Calculated properties

Mg2Pd3Zn (P4/mmm) by r2SCAN+rVV10 -> electronic DOS in a window of about ±0.2 eV centered on the Fermi energy 0.280 states/eV per atom